Computed values

compound  symmetry  system  functional  remark  result
B2 NiAl  Pm-3m  (110) surface, 16.4 Å film  optB88-vdW  -  surface energy γ 1.67 J/m2
Li1 Sc1  C2/m  -  PET-OMat-S (machine-learned potential)  -  mixing enthalpy (reference states: Sc and Li, both in space group P63/mmc) 193.1 meV atom⁻¹
HfSn2Se6  C2/m  sheet, 1 layer  optB88-vdW  -  cleaving energy 0.35 J/m2
S1 Se1 W1  R3m  two-dimensional (2D) nanosheet, thickness of 4 layers  DFT-LDA  doubtful  E_vac − E_VBM 3.58 eV
Ni2 Ru1 Si6  P-3m1  Fe atom occupying a Ni lattice site, Fe doping level: 12.5%  DFT (PBEsol)  -  lattice constant a 3.816 Å; cell length c 9.642 Å; average nearest-neighbor distance at the 8-coordinate dopant site 2.293 Å; per-atom volume change ΔV/V0 -0.625 %
Al3 Ga1 In8 P12  P1  -  r2SCAN meta-GGA  doubtful: it includes the strain energy of another functional's geometry  mixing enthalpy with respect to Cm In2GaP3 and Cm In2AlP3 0.144 meV atom⁻¹
Mo1 Nb1 Si8 W2  Cmmm  Ga atom occupying a Si lattice site (next to 3 Nb, 5 Si and 2 W), Ga doping level: 12.5%  r2SCAN meta-GGA  -  DOS within ~0.4 eV of EF 0.288 states/eV per atom
As1 Ga3 P1 Sb1 (010)  Imm2  6.1 Å slab  DFT (PBEsol)  -  vacuum work function 4.79 eV